Simulation summary

With r2SCAN meta-GGA, we obtain for Al$_{2}$Ag$_{6}$Sr (space group P4/mmm) a bare conduction-electron plasma energy E$_{p}$ of 5.53 eV, a minimum unscreened plasma energy over polarizations of 4.99 eV, an energy of the lowest-lying plasmon of 7.99 eV, a plasmonic quality factor −ε$_{1}$/ε$_{2}$ at 633 nm of 1.5, a solar absorptance α$_{s}$ (opaque) of 23 % and a light transmittance τ$_{v}$ of a 10 nm layer of 37 %. With r2SCAN meta-GGA, we obtain for RhSrF$_{6}$ (space group R-3) a μ$_{0M}$ of 0.11 T. Calculations on Au$_{5}$Cu$_{2}$Pd$_{2}$ (space group P-1) with r2SCAN meta-GGA yield a C$_{24}$ of 0.7 GPa, a C$_{25}$ of 14.1 GPa, a C$_{26}$ of -2.0 GPa, a C$_{34}$ of -4.8 GPa, a C$_{35}$ of 0.4 GPa and a C$_{36}$ of -2.5 GPa. With r²SCAN shifted to the HSE06 gap, we obtain for Mg5CrS6 (space group C2/m) a n$_{∞}$ of 2.22, an optical dielectric constant of 4.92, a real part of the complex refractive index at 589 nm of 2.33, a Δn (long-wavelength limit) of 0.012, a Δn at 589 nm of 0.048 and a lowest photon energy with direct absorption coefficient α$_{dir}$ ≥ 1 μm⁻¹ of 2.20 eV. Calculations on Cr$_{2}$CoSeS$_{3}$ (space group Imm2) with HSE06 hybrid DFT yield a calculated VBM–CBM gap of 1.39 eV. With r2SCAN meta-GGA, we obtain for UCeK$_{2}$N$_{4}$ (space group P2/m) an electron effective mass along a direction 8° from the reciprocal axis c* of 4.7 m_0, an electron effective mass along b of 5.1 m_0 and an effective mass of electrons at an angle of 8° to the crystallographic a axis of 6.6 m_0. With r2SCAN meta-GGA, we obtain for RhLaGe$_{2}$ (space group Immm) a plasma frequency ω$_{p}$ of 2.80 eV, an rms band velocity at the Fermi level of 4.14 ×10⁵ m/s, a ρ$_{0}$ × λ of 28.0 ×10⁻¹⁶ Ω m², a lowest plasma frequency ω$_{p}$ of 1.50 eV, an ω$_{p}$,max of 4.28 eV and a resistivity × MFP along the best axis of 12.9 ×10⁻¹⁶ Ω m². Calculations on InAuPtMg (space group F-43m) with r2SCAN meta-GGA yield a Pt 5d projected DOS at the Fermi level (states/eV per Pt atom) of 0.24, an Au 5d projected DOS at the Fermi level (states/eV per Au atom) of 0.067, an In 5s projected DOS at the Fermi level (states/eV per In atom) of 0.10 and an In 5p projected DOS at the Fermi level (states/eV per In atom) of 0.39. With r2SCAN meta-GGA, we obtain for In$_{5}$IrCe (space group P4/mmm) a maximum ρλ over the transport axes of 39.6 ×10⁻¹⁶ Ω m². With r2SCAN meta-GGA, we obtain for AgCuSc (space group P4/mmm) a bare conduction-electron plasma energy E$_{p}$ of 4.32 eV, a minimum unscreened plasma energy over polarizations of 3.55 eV, an energy of the lowest-lying plasmon of 11.06 eV, a solar absorptance α$_{s}$ (opaque) of 49 %, a light transmittance τ$_{v}$ of a 10 nm layer of 25 % and a width of the energy range where the principal components of Re ε differ in sign of 0.00 eV. Calculations on AlPt$_{3}$Y$_{2}$ (space group P6$_{3}$/mmc) with r2SCAN meta-GGA yield a bare conduction-electron plasma energy E$_{p}$ of 3.56 eV, a minimum unscreened plasma energy over polarizations of 2.81 eV, an energy of the lowest-lying plasmon of 14.04 eV, a plasmonic quality factor −ε$_{1}$/ε$_{2}$ at 633 nm of 0.16, a solar absorptance α$_{s}$ (opaque) of 42 % and a light transmittance τ$_{v}$ of a 10 nm layer of 26 %. With r2SCAN meta-GGA, we obtain for Ga$_{2}$Cu$_{2}$Mg$_{7}$ (space group C2/m) a width of the energy range where the principal components of Re ε differ in sign of 0.00 eV and an interband ε$_{2}$ averaged over 800–2500 nm of 75. Calculations on Ba$_{2}$Sb$_{2}$O$_{5}$ (space group P2$_{1}$/c) with r2SCAN meta-GGA yield a ΔE$_{hull}$ of 52 meV per atom, an atomization energy per atom of 4.82 eV/atom, a calculated density of 6.12 g/cm3 and a formation energy with SOC of -2.217 eV/atom. Calculations on Al$_{3}$MgCa$_{3}$Ge$_{2}$ (space group P-62m) with r2SCAN meta-GGA yield an electric field gradient (EFG) V$_{zz}$ at calcium nuclei of 1.31 ×10²¹ V/m², a η$_{Q}$(Ca) of 0.04, an absolute value of eQV_zz/h at the calcium nucleus of 1.30 MHz, a highest-frequency Ca NQR line of 0.278 MHz, an electric field gradient (EFG) V$_{zz}$ at magnesium nuclei of -0.49 ×10²¹ V/m² and a η$_{Q}$(Mg) of 0.00. With r²SCAN + SOC, we obtain for PdCo$_{7}$ (space group Fm-3m) a net spin magnetization of 1.73 T. Calculations on C10H12N2OS2 (space group P-1) with r²SCAN+rVV10 yield a conduction-band density-of-states effective mass of 5.7 m_0, a 300 K effective density of conduction-band states N$_{C}$ of 3.4e+20 cm^-3, an energy difference between the first and second conduction bands of 0.00 eV, a m$_{h}$ of 2.4 m_0, a valence band DOS mass of 4.0 m_0 and a N$_{V}$ (300 K) of 2e+20 cm^-3.